## InSiTe₃ [C2/m, No. 12]
LDA results
directionally averaged hole effective mass (harmonic mean): 0.390 m₀

## MgZrZn2 [Fm-3m], (110) surface, 6.9 Å film
r²SCAN results
surface energy: 1.3 J/m2

## In₂Al₄N₃P₃ [Cm, No. 8]
HSE results
heat of formation: -0.3 eV per atom

## Hf₂TaMoSi₂ [Pmc2₁, No. 26], neutral point defect Taᵢ, 24-atom host supercell
r²SCAN results
greatest distance moved by any host atom: 2.276 Å